DFT results

When hexagonal ordered Mo₀.₅W₀.₅Rh₃ in P6̄m2 is calculated with r2SCAN, the mass density is 13.29 g/cc, the mean NN distance is 2.681 Å, the a is 5.463 Å, the c is 4.340 Å, the average distance between W and its 12 nearest neighbours is 2.707 Å and the average distance between Mo and its 12 nearest neighbours is 2.705 Å.